First-principles data

According to r2SCAN+rVV10, the reaction Ca-O + H2O → Ca-OH + H-O of one molecule with one Ca-O bond in CaMgSi$_2$O$_6$ in non-crystalline form (at one 2.24 Å bond picked for a low transition state, with the attacked Ca bonded to 5 O, and the leaving O to 1 Si, 1 Mg and 1 Ca at angles of 99° and 107° to the bond, in the product) (remark: a learned potential made the glass; other bonds change too; the attacked bond doesn't fully break) has a net Bader charge of the calcium atom under attack of 1.61 e, a net Bader charge on the departing O of -1.55 e, a Bader charge of the molecule-derived O of -1.42 e and a QTAIM charge of the transferred H atom of 0.69 e.